DFT results

Task: estimate the r2SCAN+rVV10 result for CdBeS2 (space group Pna21).
Answer: E_f -0.99 eV/atom

Task: estimate the r2SCAN+rVV10 result for YAgBi2 (space group P4/nmm).
Answer: E_f -0.54 eV/atom

Q: What does r2SCAN+U+rVV10 give for MnO₄Rh₂ (space group Fd3̄m, No. 227)?
A: The E_f is -1.30 eV/atom.

Task: estimate the r²SCAN result for HfBeSi (space group P63/mmc).
Answer: E_f -0.69 eV/atom

Task: estimate the r²SCAN result for K2Cu4S3 (space group C2/m).
Answer: E_f -0.66 eV/atom

Q: What does r2SCANh give for As₈Ge₁₆P₂₄SrZn₁₅ (space group P1, No. 1) (spin polarization neglected)?
A: The E_f is -0.28 eV/atom.

Q: What does r²SCAN give for fcc Pr (space group Fm3̄m, No. 225) (spin polarization neglected)?
A: The E_f is 0.01 eV/atom.

Q: What does r²SCAN give for Sc10Ga3Sb3 (space group Pmm2)?
A: The E_f is -0.81 eV/atom.

Q: What does r2SCAN0 give for Ba₉Ca₁₇O₂₇Pd (space group P3m1, No. 156)?
A: The E_f is -2.86 eV/atom.

Q: What does r²SCAN give for GeV16Si7O56 (space group R-3)?
A: The E_f is -2.54 eV/atom.

Q: What does r2SCAN+rVV10 give for Bi24VSb7Te48 (space group P1)?
A: The E_f is -0.19 eV/atom.

Task: estimate the r²SCAN result for Li₄SiZn (space group P3̄m1, No. 164).
Answer: E_f -0.25 eV/atom

Q: What does r²SCAN give for Ag₂S₃Te (space group Cc, No. 9)?
A: The E_f is -0.09 eV/atom.

Q: What does r²SCAN give for CaNbO₄ (space group P1̄, No. 2)?
A: The E_f is -2.87 eV/atom.

Task: estimate the r²SCAN result for CFe₂SiU (space group Cmcm, No. 63).
Answer: E_f -0.31 eV/atom

Task: estimate the r²SCAN result for HfPtZn₂ (space group Cmcm, No. 63).
Answer: E_f -0.68 eV/atom